SrTiP2O8 (P-3) by HSE06 => bulk modulus 46 GPa
Li5AlO4 (P2/m) by GGA-PBEsol => bulk modulus 112 GPa
Na2ScSbTe4 (P2/m) by PET-OMat-S (machine-learned potential) => bulk modulus 29 GPa
BaCu2InS4 (I222) by GGA-PBEsol => bulk modulus 63 GPa